Simulation summary

Within rVV10, a 2D sheet of Ge₂SSe (Pmc2₁, no. 26) (2L) (remark: doubtful) is found to have an average electron effective mass of 0.38 m_e.

Within DFT-LDA, InAl4Sb5 (R3m) (remark: doubtful) is found to have an average electron effective mass of 0.07 m_e.

Within r²SCAN, tetragonal strontium tin oxide (I4/mcm, no. 140) is found to have an average electron effective mass of 0.30 m_e.

Within GGA-PBE, HfGeSiN₄ (P2₁/m, no. 11) is found to have an average electron effective mass of 0.45 m_e.

Within GGA-PBEsol, LiAgCl2 (P4/mmm) is found to have an average electron effective mass of 0.29 m_e.

A 2D sheet of WMoS₂Se₂ (Cm, no. 8) (2L) was studied in r2SCAN+D3(BJ), where its average electron effective mass equals 0.42 m_e.

Within MS2, a 2D sheet of gallium monosulfide (P6₃mc, no. 186) (2L) is found to have an average electron effective mass of 0.52 m_e.

A 2D sheet of InGaSe₂ (P6₃mc, no. 186) (2L) was studied in DFT-LDA, where its average electron effective mass equals 0.13 m_e.